Computed values

| formula | space group | case | functional | remark | result |
|---|---|---|---|---|---|
| Al₂Ta₄CN | P312, No. 149 | - | r²SCAN | - | atomic volume 14.0 Å³ per atom |
| ZrHfSe₂Te₂ | C2/m, No. 12 | - | optB88-vdW | - | atomic volume 29.3 Å³ per atom |
| Co6NbSi4 | P-6m2 | - | BEEF-vdW | - | average DOS within approximately ±0.4 eV of the Fermi level 0.809 states/eV per atom |
| Zn₂GeAs₃ | Cm, No. 8 | on the lattice of Zn2SnAs3 | GGA-PBEsol | doubtful: it relaxed to a cell whose proportions differ from the given one's by over 8% | average DOS within approximately ±0.2 eV of the Fermi level 0.452 states/eV per atom |